Calculated properties

Task: estimate the DFT-PBEsol result for wurtzite AlN doped with 8.33% Sc on the cation sites ((0001) film, +2% epitaxial strain, one Al₄₄Sc₄N₄₈ SQS supercell) (remark: not checked against measurements).
Answer: cell length a 3.213 Å and lattice parameter c 4.910 Å